MACE-MPA-0 (machine-learned potential) run on PdTiGe2 (Pmm2) (remark: doubtful: it relaxed to a cell whose proportions differ from the given one's by over 8%) finished: V/N = 16.3 Å³ per atom
GFN1-xTB (tight binding) run on GeSi4C5 (I-4), -3% uniaxial strain along [110] finished: V/N = 11.3 Å³ per atom